When Y2Co3RhB4C2 in C222, No. 21 is calculated with DFT (r2SCAN), the calculated band gap is 0.00 eV.